Calculations on the cadmium mercury zinc telluride CdHg2Zn2Te5 [R3m] with hybrid DFT (HSE06) yield a calculated VBM–CBM gap of 0.74 eV.
With PET-OMat-S (machine-learned potential), we obtain for SnGe5SeTe5 [Cm] a compression modulus of 30 GPa.
With PET-OMAD-S (machine-learned potential), we obtain for the lead tin telluride PbSnTe2 [P2/m] an atomic volume of 32.3 Å³ per atom.
With r2SCAN+rVV10, we obtain for the Zr-Pd-Pt-In compound Zr3Pd2PtIn3 [P-62m] (at the lattice parameters of Ti3Pd2PtIn3) (remark: doubtful) a density of states within about 0.2 eV of the Fermi energy of 0.609 states/eV per atom.
With hybrid DFT (HSE06), we obtain for the cesium sodium vanadium oxide CsNa2VO4 [I-42m] a crystallographic density D_x of 3.596 g/cc, a mean nearest-neighbor separation of 2.037 Å, an a-axis lattice constant of 5.889 Å, a c-axis length of 7.825 Å and a mean distance between the cesium site and the 8 closest atoms of 3.088 Å.
With OFR2, we obtain for the Np-Sn compound NpSn3 [Pm-3m] a density of states within about 0.4 eV of the Fermi energy of 1.401 states/eV per atom and a largest atomic spin magnetic moment of 3.876 μB. In experiments on it, the ordered moment is 0.3 μB (AuCu3 type, for Np, Mössbauer resonance).
Calculations on the Mg-Nb-Co compound MgNbCo2 [Fm-3m] with WC yield a density of states within about 0.2 eV of the Fermi energy of 0.631 states/eV per atom, an average v_F of 2.851 10⁵ m/s, a spin polarisation near the Fermi level of 59.06 % and a largest atomic spin magnetic moment of 0.550 μB.
With DD-RSH-CAM, we obtain for the magnesium lanthanum tantalum oxide Mg2LaTaO6 [R-3] (at 7.5 gigapascals) an optical absorption threshold at 10 per micron of 7.316 eV, a R at 589 nm of 9.292 %, a refractive index at 589 nm of 1.877, a k at 589 nm of 0.000, a refractive index at 193 nm of 2.262 and a k at 193 nm of 0.000.
Calculations on C2H7ClN4O4Te [P-1] with HSE06+D3 yield an atomic volume of 11.7 Å³ per atom.
Calculations on MgPt2Ga [Fm-3m] with DFT (LDA) yield a density of states within about 0.2 eV of the Fermi energy of 0.434 states/eV per atom and an average v_F of 7.811 10⁵ m/s.
Calculations on the yttrium niobium oxide Y3NbO7 [Pnma] with DFT (r2SCAN) (remark: doubtful) yield an electron effective mass of 2.03 m_e.
Calculations on the gold germanide Au3Ge [P63/mmc] with DFT (r2SCAN) yield an atomic volume of 17.9 Å³ per atom.
With DFT (r2SCAN), we obtain for FeCo2Ga [Fm-3m] a net magnetization of 1.29 μB per atom. In experiments on FeCo2Ga (Fm-3m), the saturation moment per atom is 1.3 μB (low temperature compared to Tc, SQUID magnetometry).
With MVS, we obtain for Cs6OSe2 [P-3m1] (remark: doubtful) a hole effective mass m_h* harmonically averaged over directions of 4.674 m_e.
With HSE03, we obtain for the Mg-Rh-Al compound Mg2RhAl3 [R-3m] (at 10 gigapascals) a calculated VBM–CBM gap of 0.00 eV.
With rev-vdW-DF2, we obtain for AlPSiS [P3m1] an electron effective mass of 0.50 m_e.
Calculations on FeO2Br [C2/m] (on the lattice of FeO2I) with DFT (r2SCAN) yield a mean nearest-neighbor separation of 2.110 Å and a mean distance between the bromine site and the 2 closest atoms of 2.134 Å.
Calculations on the La-Ir-Zn compound LaIr2Zn2 [I4/mmm] with DFT (r2SCAN) yield a density of states within about 0.2 eV of the Fermi energy of 0.405 states/eV per atom, a VRH shear modulus G of 29.50 GPa, a Young's modulus (Voigt–Reuss–Hill average) of 82.00 GPa, an elastic constant C11 of 161.9 GPa, an elastic constant C12 of 94.18 GPa and an elastic constant C13 of 106.9 GPa.
With DFT (PBEsol), we obtain for the hafnium zirconium vanadium nitride HfZrVN2 [Cm] an atomic volume of 12.5 Å³ per atom.
Calculations on the Nb-V-Pt compound Nb3V5Pt [Imm2] with PET-OMat-S (machine-learned potential) yield a lowest zone-centre optic mode frequency (negative when imaginary) of 100.9 cm-1.
Calculations on As2S2Se [R-3m] (+0.75% biaxial strain in the (0001) plane) with SOGGA yield a hole effective mass m_h* harmonically averaged over directions of 0.581 m_e.
With DFT (r2SCAN), we obtain for the Zr-Co compound ZrCo5 [F-43m] a lowest zone-centre optic mode frequency (negative when imaginary) of 134.7 cm-1.
With mBEEF, we obtain for BaMg6Ag4 [P-6m2] (+2.25% shear strain between [11-20] and [0001]) a density of states within about 0.4 eV of the Fermi energy of 0.519 states/eV per atom.
With DFT (r2SCAN), we obtain for ilmenite-type CdSnO3 (ordering with R-3 symmetry, 25% of pairs unlike) an atomic volume of 13.0 Å³ per atom.
With DFT (LDA), we obtain for the Al-Ni compound AlNi [C2/m] a density of states within about 0.2 eV of the Fermi energy of 0.400 states/eV per atom.
Calculations on In2Al4P3Sb3 [P3m1] (biaxially strained by -2% in the (0001) plane) with SG4 yield an energy difference ΔE with respect to the unstrained lattice of 7.853 meV atom⁻¹ and a ⟨σ_∥⟩ (tension positive) of -2.485 GPa.
With DFT (r2SCAN), we obtain for the rubidium thallium ruthenium fluoride RbTlRuF6 [F-43m] (remark: doubtful: the average over energy may be far from the value at the Fermi level itself, and can even change the other way) a density of states within about 0.2 eV of the Fermi energy of 0.893 states/eV per atom.
With TASK, we obtain for the Cr-Au compound CrAu2 [Pnma] a density of states within about 0.4 eV of the Fermi energy of 0.400 states/eV per atom and a largest atomic spin magnetic moment of 4.030 μB.
With DFT (r2SCAN), we obtain for the Ni-Cu compound Ni2Cu7 [Immm] (at the lattice parameters of Ag2Cu7) a net magnetization of 0.14 μB per atom.
Calculations on Sr3Cr2N8 [R-3m] (on the lattice of Sr3Cr2O8) with DFT (PBEsol) yield a density of states within about 0.4 eV of the Fermi energy of 0.462 states/eV per atom, a spin polarisation near the Fermi level of 1.18 % and a largest atomic spin magnetic moment of 0.653 μB.
With rev-vdW-DF2, we obtain for FeCuSi [P63/mmc] (remark: not the ground state) an enthalpy of formation of -0.08 eV atom⁻¹.
With rVV10, we obtain for Mo2Pt2Se5Te3 [P3m1] a calculated VBM–CBM gap of 0.00 eV.